Simulation summary

MnGa2S3O in P1 by HSE06 -> ΔH$_{f}$ -1.1 eV atom⁻¹